Calculated properties

r2SCAN run on orthorhombic Y2ScRh3Ni3In3 (Imm2, orthorhombic) finished: mean atomic volume = 17.0 Å3/atom
r2SCAN run on tetragonal InRh2NiC (P4/mmm, tetragonal) finished: theoretical density = 10.08 g/cm3, mean nearest-neighbour distance = 2.155 Å, cell parameter a = 4.074 Å, unit-cell edge length c = 3.885 Å, mean distance d_avg of the 12 nearest atoms from the In site = 2.837 Å
LDA run on rhombohedral Cs2I5Cl (R-3m, rhombohedral) finished: highest Γ-point phonon frequency of the simulation cell = 209.0 cm^-1, enthalpy of mixing ΔH_mix from the R-3m end members CsCl3 and CsI3 = 53.46 meV atom⁻¹
r2SCAN run on ZrPtZn (P-62m) finished: near-Fermi-level density of states (DOS, window half-width ≈ 0.4 eV) = 0.601 states/eV per atom